When the (100) surface of Li2SrGeS4 (I-42m) (6.5 Å film) is calculated with SOGGA, the EA is 3.6 eV.
We ran PBEsol+U on dittmarite-type KH2MnPO5 (remark: not the ground state) and found that its magnetic moment is 0.5 Bohr magnetons per atom.
When the (100) facet of Zr4NiGe (I422) (9.7 Å thick film) is calculated with PBEsol, the DOS within ~0.2 eV of E_F is 1.275 states/eV per atom.
When a neutral In-on-Te antisite (site 2 of 2) in In8Te2Se3S3 (Pm) (32-atom cell) is calculated with LDA, the calculated highest occupied to lowest unoccupied eigenvalue gap is 0.000 eV.
We ran LDA on the (001) surface of MnCo4Ge6 (I-42m) (12.8 Å film) and found that its work function φ is 5.2 eV.
When Y3Ni2AuIn3 (P-62m) is calculated with PET-OMat-S (machine-learned potential), the bulk modulus is 81 GPa.
We ran LDA on the neutral C_i defect in Mg6In2Ga (P-62m) (27-atom supercell, referenced to the pure elements) (remark: doubtful: it includes the strain energy of another functional's geometry) and found that its formation energy E_f is 2.1 eV.
When the Nb_W defect in barium tungstate (BaWO4) (C2/c) (substituted fraction x = 1/4) is calculated with r2SCAN, the a is 8.010 Å, the length of lattice vector b is 12.61 Å, the lattice parameter c is 5.661 Å, the mean distance between the dopant and its 4 nearest neighbours is 1.859 Å and the volume change per atom is 0.257 %.
We ran MACE-MPA-0 (machine-learned potential) on GdCuO3 (Pnma) and found that its frequency of the lowest Γ-point optical mode (negative values denote imaginary frequencies) is 73.51 cm⁻¹.
When CrB-type niobium monoboride is calculated with SCAN+rVV10, the DOS within ~0.2 eV of E_F is 0.235 states/eV per atom and the average Fermi velocity is 5.779 10⁵ m/s.
We ran r2SCAN+rVV10 on Sc4CSeS2 (I4/mmm) and found that its formation energy from the elements is -1.8 eV atom⁻¹.
When the Ru_Mg defect in wolframite-type magnesium molybdate (P2/c) (substituted fraction x = 1/4) is calculated with HSE06, the substitution energy E_sub is 5.0 eV.